First-principles data

When a Cu_Mo center in dimolybdenum carbide (Pbcn) is calculated with optB86b-vdW on r2SCAN geometries (remark: not checked against measurements), the heat of solution of copper (references: bulk Cu and bulk Mo) is 1.74 eV.
We ran PBEsol on r2SCAN geometries on Al_i in amorphous Zr₆₁Ni₃₉ (relaxed from the largest voids, mean over sites) (remark: not checked against measurements; a learned potential made the glass) and found that its heat of solution relative to bulk Al is -0.52 eV.
We ran RPBE on rescaled r2SCAN geometries on interstitial H in TaN (P-6m2) (most stable site, H next to 3 Ta and 6 N, H taken from H2 gas) (remark: not checked against measurements) and found that its heat of solution without zero-point correction is 1.07 eV and its solution energy including r2SCAN zero-point energy is 1.25 eV.
When one HF molecule in a-C:H with 36 at.% H (modeled as C₉₆H₅₄) (at one cell's lowest site, centred 2.1 Å from the nearest atom of the undisturbed glass, closest contact H to C 1.97 Å) is calculated with r2SCAN on r2SCAN+rVV10 geometries (remark: not checked against measurements; the glass is a bond-switching model), the solution energy (relative to the free gas, negative if bound) is -0.31 eV.
We ran HSE06 on r2SCAN geometries on yttrium interstitial in methylated silica glass (SiCOH) with two methyls per three silicon atoms (charge 0, mean over cells' lowest sites) (remark: not checked against measurements; the glass is a bond-switching model) and found that its dissolution energy with respect to a free Y atom is -2.66 eV.
We ran r2SCAN+rVV10 on r2SCAN geometries on Mo_i in amorphous Al₂O₃ (charge +4, Fermi level at mid-gap, mean over cells' lowest sites) (remark: not checked against measurements; a learned potential made the glass) and found that its heat of solution relative to bulk Mo is 3.15 eV and its dissolution energy with respect to a free Mo atom is -2.84 eV.
When one Kr atom in amorphous phase of Al₂O₃ (at one cell's lowest site, centred 2.33 Å from the nearest atom of the undisturbed glass, closest contact Kr to Al 2.75 Å) is calculated with PBE0-D3(BJ) on r2SCAN+rVV10 geometries (remark: not checked against measurements; a learned potential made the glass), the solution energy (relative to the free gas, negative if bound) is 1.16 eV.
We ran r²SCAN on a Clᵢ center in ruthenium monosilicide (Pm3̄m) (most stable site, Cl next to 2 Si and 4 Ru, Cl taken from Cl2 gas) (remark: not checked against measurements; the small cell strains the interstitial, raising its energy) and found that its heat of solution without zero-point correction is 8.85 eV and its solution energy E_sol including zero-point energy is 8.89 eV.
We ran r2SCAN on r2SCAN+rVV10 geometries on one HCl molecule in densified amorphous SiO2 (at one cell's lowest site, centred 2.38 Å from the nearest atom of the undisturbed glass, closest contact H to O 1.89 Å) (remark: not checked against measurements; the glass is a bond-switching model; for the intact gas, which may also react with the glass) and found that its solution energy (relative to the free gas, negative if bound) is 0.57 eV.
We ran PBEsol on r2SCAN geometries on Rh_i in amorphous Ta₅₀N₃₂O₁₈ (relaxed from the largest voids, mean over sites) (remark: not checked against measurements; a learned potential made the glass; the glass settled further at some sites) and found that its heat of solution relative to bulk Rh is -0.14 eV.
When a Ge_Si center in titanium disilicide (Fddd) is calculated with PBEsol on r2SCAN geometries (remark: not checked against measurements), the heat of solution of germanium (references: bulk Ge and bulk Si) is 0.32 eV.
When vacancy-trapped boron in metallic rhodium (Fm3̄m) (B next to 5 Rh, including the vacancy's formation, B taken from B2H6 with release of H2) is calculated with r2SCAN+rVV10 on rescaled r2SCAN geometries (remark: not checked against measurements), the heat of solution without zero-point correction is 1.16 eV and the solution energy including r2SCAN zero-point energy is 0.81 eV.